First-principles data

Cs3Eu2Cl9 (P-3m1) | r²SCAN+rVV10 | distance between the nearest europium and chlorine atoms: 2.59 Å | distance between the nearest cesium and chlorine atoms: 3.70 Å
CaMgIn (I4/mmm) | r2SCAN | worst-axis ρ0λ: 21.7 ×10⁻¹⁶ Ω m²
HfSc5 (Amm2) | r2SCAN | log-log slope of magnetic moment versus volume: 0.11 | inverse volume compressibility: 63.5 GPa
GaI4K (P21/c) | r²SCAN with spin–orbit coupling | valence-band spin splitting: 0.00 meV | k-linear spin-splitting coefficient of the valence band: 0.00 eV Å | spin-splitting energy ΔE (CB): 0.00 meV | conduction-band spin-splitting constant α: 0.00 eV Å
Hf2Mo3Si (P63/mmc) | r2SCAN | bare conduction-electron plasma energy Ep: 4.21 eV | lowest of the three principal unscreened plasma energies: 4.05 eV | lowest plasmon frequency: 20.69 eV | solar absorptivity of the opaque material: 38 % | visible transmittance T_vis at a film thickness of 10 nm: 16 % | width of the energy range where the principal components of Re ε differ in sign: 0.00 eV
CaHNaO4Si (P21) | r2SCAN | dE_g/dP: 67.5 meV/GPa | theoretical band-gap deformation potential dE_g/d ln V: -5.90 eV | theoretical derivative of the smallest direct gap with respect to ln V: -5.90 eV | inverse volume compressibility: 87.4 GPa
Ir6MnRu (P-6m2) | r2SCAN | worst-axis ρ0λ: 10.9 ×10⁻¹⁶ Ω m²
Mg13Sc3 (Amm2) | r2SCAN | formation energy: -0.01 eV per atom